formula; system; method; remark; result
amorphous InZnO_x (In/Zn = 1/5); "O atom (bonded to 4 Zn; 3.07 Å from the defect) at interstitial H (charge -1; as a hydroxyl; nearest metals Zn at 2.4 Å, Zn at 2.5 Å, Zn at 2.7 Å, Zn at 2.8 Å and In at 2.8 Å)"; r2SCAN; "such values missed their lab check; a learned potential made the glass; it may ionize in a larger cell; metals trap two of the electrons, and in HSE06 such forms are almost never as stable as charge +1; includes a lasting rearrangement of the glass"; "nuclear quadrupole coupling constant C_Q of ¹⁷O -2.58 MHz; EFG tensor asymmetry 0.66"
In-Ga-Zn oxide (amorphous, 10:1:1 metal atomic ratio); "O atom (bonded to 3 In; 3.74 Å from the defect) at interstitial H (charge +1; as a hydroxyl; nearest metals Zn at 2.5 Å, In at 2.8 Å, In at 2.9 Å, In at 2.9 Å and In at 3.0 Å)"; r2SCAN; "such values missed their lab check; a learned potential made the glass"; "nuclear quadrupole coupling constant C_Q of ¹⁷O 5.76 MHz; EFG tensor asymmetry 0.60"
amorphous-phase Ga2O3; "O atom (bonded to 3 Ga; 3.46 Å from the defect) (the lower in coupling of 2 such) at interstitial H (charge +1; as a hydroxyl; nearest metals Ga at 2.4 Å, Ga at 2.4 Å, Ga at 2.5 Å, Ga at 2.5 Å and Ga at 2.6 Å)"; r2SCAN; "such values missed their lab check; a learned potential made the glass"; "nuclear quadrupole coupling constant C_Q of ¹⁷O 4.98 MHz; EFG tensor asymmetry 0.34"
amorphous In-Zn oxide (In:Zn = 5:1); "O atom (bonded to 2 In and 2 Zn; 2.48 Å from the defect) at interstitial H (charge -1; as H on metal; nearest metals In at 1.9 Å, In at 2.0 Å, In at 2.9 Å, Zn at 3.1 Å and Zn at 3.4 Å)"; HSE06 on r2SCAN geometries; "such values missed their lab check; a learned potential made the glass; usually not the lowest form at this charge"; nuclear quadrupole coupling constant C_Q of ¹⁷O 2.72 MHz
amorphous GaZnO_x (Ga/Zn = 1/1); "O atom (bonded to 2 Ga and 2 Zn; 3.50 Å from the defect) at interstitial H (charge -1; as a hydroxyl; nearest metals Zn at 2.3 Å, Zn at 2.5 Å, Zn at 2.6 Å, Zn at 2.6 Å and Ga at 2.8 Å)"; HSE06 on r2SCAN geometries; "such values missed their lab check; a learned potential made the glass; metals trap two of the electrons"; nuclear quadrupole coupling constant C_Q of ¹⁷O 3.54 MHz
amorphous InGaO_x (In/Ga = 1/1); "O atom (bonded to 1 In and 2 Ga; 2.62 Å from the defect) at an O vacancy (charge +2; the missing O was bonded to 1 In and 3 Ga; nearest metals Ga at 2.2 Å, Ga at 2.3 Å, Ga at 2.3 Å, In at 2.7 Å and Ga at 3.0 Å)"; r2SCAN; "such values missed their lab check; a learned potential made the glass"; "nuclear quadrupole coupling constant C_Q of ¹⁷O 4.04 MHz; EFG tensor asymmetry 0.22"
amorphous InGaO_x (In/Ga = 3/1); "O atom (bonded to 3 In and 1 Ga; 3.83 Å from the defect) at interstitial H (charge +1; as a hydroxyl; nearest metals In at 2.4 Å, In at 2.6 Å, Ga at 2.8 Å, In at 2.8 Å and In at 3.0 Å)"; LAK on r2SCAN geometries; "such values missed their lab check; a learned potential made the glass; includes a lasting rearrangement of the glass"; nuclear quadrupole coupling constant C_Q of ¹⁷O 2.86 MHz
In-Ga-Zn oxide (amorphous, 3:2:1 metal atomic ratio); O atom (bonded to 2 In and 2 Ga at 1.84 to 2.23 Å), quenched sample no. 6, free of defects; r2SCAN with semicore states; "such values missed their lab check; a learned potential made the glass"; nuclear quadrupole coupling constant C_Q of ¹⁷O 2.22 MHz
amorphous InZnO_x (In/Zn = 1/2); "O atom (bonded to 2 In and 2 Zn; 3.41 Å from the defect) at an O vacancy with one H 2.4 Å away (charge -1; as H on metal; the missing O was bonded to 2 In and 2 Zn; the metals nearest to the vacant site are In at 1.8 Å, Zn at 2.2 Å, In at 2.4 Å, Zn at 2.4 Å and Zn at 3.5 Å)"; LAK on r2SCAN geometries; "such values missed their lab check; a learned potential made the glass; it may ionize in a larger cell; metals trap two of the electrons, and in HSE06 such forms are almost never as stable as charge +1"; nuclear quadrupole coupling constant C_Q of ¹⁷O 2.23 MHz
amorphous InGaO_x (In/Ga = 2/1); O atom (bonded to 3 In and 1 Ga at 2.08 to 2.27 Å), quenched sample no. 6, free of defects; r2SCAN with semicore states; "such values missed their lab check; a learned potential made the glass"; nuclear quadrupole coupling constant C_Q of ¹⁷O 2.19 MHz
amorphous In-Ga oxide (In:Ga = 1:2); "O atom (bonded to 2 In and 1 Ga; to 1 In and 2 Ga without the defect; 3.20 Å from the defect) at an O vacancy holding one H (charge -1; as H on metal; the missing O was bonded to 3 Ga; nearest metals Ga at 1.6 Å, Ga at 2.1 Å, Ga at 2.9 Å, In at 3.1 Å and In at 3.4 Å)"; HSE06 on r2SCAN geometries; "such values missed their lab check; a learned potential made the glass; metals trap two of the electrons, and in HSE06 such forms are almost never as stable as charge +1; includes a lasting rearrangement of the glass; the sign means little, as η is near 1"; nuclear quadrupole coupling constant C_Q of ¹⁷O -5.11 MHz
amorphous InZnO_x (In/Zn = 1/1); "O atom (bonded to 1 In and 3 Zn; 3.32 Å from the defect) at an O vacancy holding one H (charge +1; as H on metal; the missing O was bonded to 1 In and 2 Zn; nearest metals Zn at 1.7 Å, Zn at 1.9 Å, In at 2.2 Å, Zn at 3.3 Å and Zn at 3.5 Å)"; HSE06 on r2SCAN geometries; "such values missed their lab check; a learned potential made the glass; the sign means little, as η is near 1"; nuclear quadrupole coupling constant C_Q of ¹⁷O -2.34 MHz